Simulation summary

DFT-r2SCAN run on Zn2GaSbO6 [R3] finished: electron effective mass m* = 0.25 m₀